DFT results

At the r2SCAN level, cotunnite-type PbBr2 (Pnma) shows an electronic contribution to the dielectric constant from r2SCAN of 5.56.

At the r2SCAN level, LiBe(SO4)F (No. 20) shows an electronic contribution to the dielectric constant from r2SCAN of 2.13.

At the r2SCAN level, SrP2O6 (No. 5) shows an electronic contribution to the dielectric constant from r2SCAN of 2.47.

According to r2SCAN, RaCu2ThSe4 (C2/m) has an electronic contribution to the dielectric constant from r2SCAN of 6.86.